r2SCAN shifted to the HSE06 gap gives Li2Pd3O4 (Immm) a calculated onset above band gap of 0.97 eV, an onset of direct absorption at 10 per μm of 2.98 eV, a direct absorption at 589 nm of 0.0070 per μm and an efficiency of an ideal solar cell 0.5 μm thick by direct absorption of 4.8 %. r2SCAN+rVV10 shifted to the HSE06 gap gives HgAs (#166) a calculated onset above band gap of 0.64 eV, an onset of direct absorption at 10 per μm of 1.50 eV, a direct absorption at 589 nm of 40 per μm and an efficiency of an ideal solar cell 0.5 μm thick by direct absorption of 2.7 %. r2SCAN+U shifted to the HSE06 gap predicts that Na3Mg2MoO6 (#12) has a calculated onset above band gap of 0.04 eV, an onset of direct absorption at 10 per μm of 3.95 eV, a direct absorption at 589 nm of 7.0 per μm and an efficiency of an ideal solar cell 0.5 μm thick by direct absorption of 12.9 %. r2SCAN+rVV10 shifted to the HSE06 gap predicts that C11H15N3O6 (#2) has a calculated onset above band gap of 0.02 eV, an onset of direct absorption at 10 per μm of 3.86 eV, a direct absorption at 589 nm of 0.00 per μm and an efficiency of an ideal solar cell 0.5 μm thick by direct absorption of 3.4 %. r2SCAN+rVV10 shifted to the HSE06 gap gives ZnTe (#166) a calculated onset above band gap of 0.86 eV, an onset of direct absorption at 10 per μm of 2.89 eV, a direct absorption at 589 nm of 0.18 per μm and an efficiency of an ideal solar cell 0.5 μm thick by direct absorption of 9.4 %. r2SCAN shifted to the HSE06 gap with spin–orbit coupling predicts that Ta3PoI7 (P3m1) has a calculated onset above band gap of 0.17 eV, an onset of direct absorption at 10 per μm of 1.96 eV, a direct absorption at 589 nm of 14 per μm and an efficiency of an ideal solar cell 0.5 μm thick by direct absorption of 27.1 %. r2SCAN+rVV10 shifted to the HSE06 gap gives Cs8Sb2Se (#71) a calculated onset above band gap of 0.48 eV, an onset of direct absorption at 10 per μm of 2.08 eV, a direct absorption at 589 nm of 12 per μm and an efficiency of an ideal solar cell 0.5 μm thick by direct absorption of 20.8 %. r2SCAN+rVV10 shifted to the HSE06 gap predicts that Cs2ZrSb2 (#72) has a calculated onset above band gap of 0.08 eV, an onset of direct absorption at 10 per μm of 1.16 eV, a direct absorption at 589 nm of 7.5 per μm and an efficiency of an ideal solar cell 0.5 μm thick by direct absorption of 24.4 %.